Computed values

Task: estimate the PBEsol result for CsCl-type CaHg.
Answer: ħω_p (directional average) 6.410 eV and directionally averaged resistivity–mean free path product 10.54 10⁻¹⁶ Ω m²

Q: What does PBEsol give for Ge₅C in P3m1, no. 156?
A: The ħω_p (directional average) is 1.587 eV, the unscreened plasma energy in the basal plane is 1.873 eV, the Drude plasma energy ħω_p along the c axis is 0.737 eV, the directionally averaged resistivity–mean free path product is 107.2 10⁻¹⁶ Ω m², the basal-plane ρλ is 80.15 10⁻¹⁶ Ω m² and the out-of-plane (c-axis) ρλ product is 330.8 10⁻¹⁶ Ω m².